1. bct tin (space group I4/mmm), started as I4/mmm: MACE-MPA-0 (machine-learned potential) relative energy ΔE (β-Sn structure = 0) 33.42 meV per atom